According to ωB97M-V/SMD//B3LYP-D4, the second transition state in the aqueous cleavage of the Si-N bond of Si(NH2)3-NHSiH3 (a cluster model of silicon nitride) by NH3 (3 further explicit waters, etchant at 1 mol/L, associative path; at this point: H transfer) has a Si-N Wiberg bond order (bond to the leaving group) of 0.50, an intrinsic atomic orbital charge on the central Si of 1.67 e and an intrinsic atomic orbital charge on the leaving N of -1.02 e.

At the r2SCAN+rVV10 level, a 4-atom Ag cluster on bare cubic TaN(100), distorted (unreacted with the surface) (remark: this method missed its lab check; the slab's magnetism may be an artefact; a soft, vacancy-free slab, unlike the real crystal) shows an energy of the heaped or upright form less the flat-lying form of 0.67 eV.